First-principles data

titanium indium antimonide (Ti5In2Sb) (I4/mmm), (100) face, 6.2 Å film
functional: HSE06
remark: doubtful: it includes the strain energy of another functional's geometry
surface energy: 1.57 J/m²

Hf2Mo3Ge4 (P21/c), (100) surface, 12.8 Å film
functional: r²SCAN
surface energy: 1.63 J/m²

Sr2PdAl intermetallic (R3m), (11-20) face, 13.1 Å film
functional: HSE03
remark: doubtful: it includes the strain energy of another functional's geometry
surface energy: 0.60 J/m²

titanium tantalum carbide (TiTaC) (P3m1), (11-20) face, 6.1 Å film
functional: PBEsol
surface energy: 3.30 J/m²

Rh3Pt intermetallic (I4/mmm), (100) face, 9.5 Å film
functional: PET-MAD-S 1.6 (machine-learned potential)
surface energy: 2.54 J/m²

L21 InPd2Sc(110) surface, 9.2 Å film
functional: HISS
remark: doubtful: it includes the strain energy of another functional's geometry
surface energy: 1.27 J/m²

zirconium ruthenium palladium silicide (Zr2Ru3PdSi3) (Amm2), (110) face, 7.1 Å film
functional: r²SCAN
surface energy: 2.13 J/m²

Sc5Co2 intermetallic (C2/c), (001) face, 15.8 Å film
functional: PBEsol
surface energy: 1.52 J/m²

GaAlSb2 (Pmn21), (100) surface, 17.3 Å film
functional: r²SCAN
surface energy: 0.53 J/m²

CaMgYZn intermetallic (P4mm), (110) face, 7.6 Å film
functional: PET-OMAD-S (machine-learned potential)
surface energy: 0.76 J/m²

Ti2HfC2N(11-20) surface (P3m1), 6.2 Å film
functional: HSE06
remark: doubtful: it includes the strain energy of another functional's geometry
surface energy: 3.52 J/m²

NbAs2 (C2/m), (100) surface, 12.2 Å film
functional: r²SCAN
surface energy: 1.55 J/m²